Calculated properties

| Crystal | Space group | System | Method | Result |
|---|---|---|---|---|
| PtTeS | P3m1 | - | r²SCAN+D4 | density 9.31 g/cm³; energy above competing phases 56 meV/atom; states at Fermi level 0.21 per eV per atom |
| SnPtTh2Ge2 | Imm2 | without spin polarization | r²SCAN+rVV10 | density 10.85 g/cm³; cohesive energy 5.91 eV/atom; states at Fermi level 0.279 per eV per atom |
| YNbN2 | P63/mmc | - | PBE | density 7.11 g/cm³; cohesive energy 6.87 eV/atom; states at Fermi level 0.01 per eV per atom |
| RuRe3ZrCe | P-3m1 | - | PBE | density 13.63 g/cm³; energy above competing phases 51 meV/atom; cohesive energy 7.07 eV/atom; states at Fermi level 1.06 per eV per atom |